Simulation summary

ScLa₃O₆ in R3̄ / r2SCAN / incompressibility 128 GPa
Sn₃Bi₂Se₆ in R3̄m / r2SCAN / magnetic moment 0.00 μB per atom
In₂O₅P in P1̄ / r2SCAN / D_calc 5.63 g/cc / energy above the convex hull of competing phases -16 meV/atom / cohesive energy (E_coh) 4.88 eV/atom
In₂Ba₃O₆ in I4/mmm / r2SCAN / depth of the hole polaron level 0.86 eV / energy gain upon hole self-trapping 0.19 eV